{"compound": "zinc-blende GaP", "space_group": "F-43m", "system": "Ti on Ga's site", "method": "DD-RSH-CAM", "shortest Ti–P bond length, q = +1 [Å]": 2.37, "Ti off-site displacement, q = +1 [Å]": 0.10, "shortest Ti–P bond length, q = 0 [Å]": 2.40, "Ti off-site displacement, q = 0 [Å]": 0.09, "shortest Ti–P bond length, q = -1 [Å]": 2.42, "Ti off-site displacement, q = -1 [Å]": 0.03}